{"compound": "La4GeBiTe2", "space_group": "P2/m", "system": "substitutional Sb impurity at the Bi site (Sb_Bi), 1 of 4 replaced", "method": "PET-MAD-S 1.6 (machine-learned potential)", "substitutional energy [eV]": -0.5}
{"compound": "MnPd10 (100) surface", "space_group": "C2/m", "system": "thickness t = 13.4 Å", "method": "r2SCAN", "vacuum work function [eV]": 4.8}
{"compound": "Y3Pd2 (100) surface", "space_group": "P4/mbm", "system": "thickness t = 15.4 Å", "method": "r2SCAN", "electronic density of states near the Fermi level (within about 0.2 eV) [states/eV per atom]": 0.941}
{"compound": "KClF2", "space_group": "R-3m", "system": "substitutional Se impurity at the Cl site (Se_Cl), 1 of 8 replaced", "method": "PBEsol", "net μ_spin per cell [Bohr magnetons]": 1, "maximum spin magnetic moment on a single atom [Bohr magnetons]": 0.345}